monoclinic In2Nb3Cl9 (C2/m) / r2SCAN / mean Bader basin volume (In) 32.8 Å³ / mean Bader basin volume (Nb) 13.8 Å³ / mean Bader basin volume (Cl) 28.3 Å³
tetragonal Sr4YSe5 (I4/m) / r2SCAN+rVV10 / states at the Fermi level 0.26 per eV per atom
PbHg4F10 (I4/m) / r2SCAN / hole mass (in the ab plane) 10 m_e / hole mass (along c) 1.9 m_e
AcTeCl (Pnma) / r2SCAN+rVV10 / formation energy -2.45 eV per atom